Calculated properties

Calculations on Cu/Cu(111), single adatom at an A-type step with alternating Cu and Bi edge atoms with r2SCAN+rVV10 (remark: this method missed its lab check on metal adatoms; the adatom is metastable, as it's lower once it enters or rearranges the surface; the added element's arrangement is assumed) yield an adsorption energy of the adatom attached to the step from the lower terrace, free-atom reference (negative = bound) of -3.625 eV.
With PBEsol, we obtain for Rh/Rh(111), single adatom at an A-type step with alternating Rh and Al edge atoms (remark: the same calculation in r2SCAN+rVV10 missed its lab check on metal adatoms; the added element's arrangement is assumed) an adsorption energy of the adatom attached to the step from the lower terrace, free-atom reference (negative = bound) of -6.371 eV.
With r2SCAN+rVV10, we obtain for Ir/Ir(111), single adatom at an A-type step with alternating Ir and Ni edge atoms (remark: this method missed its lab check on metal adatoms; the adatom is metastable, as it's lower once it enters or rearranges the surface; the slab's magnetism may be an artefact; the added element's arrangement is assumed) an adsorption energy of the adatom attached to the step from the lower terrace, free-atom reference (negative = bound) of -6.950 eV.